formula & system & theory & remark & stable charge across the gap of In0.5Ga0.5As [e] \\
\hline
an O vacancy near the interface of Al2O3 on As-terminated In0.5Ga0.5As(001) & 4.1 Å into the amorphous Al2O3 from interface 1, the upper As-terminated (001) face of In0.5Ga0.5As against Al2O3, at a site bonded to 3 Al & TASK & one site in one model; shallow levels aren't counted & 0.00 \\